Compound, Symmetry, Theory, Atomic volume [Å³ per atom]
hexagonal Mo₃N (molybdenum nitride), P-6m2, HISS, 12.8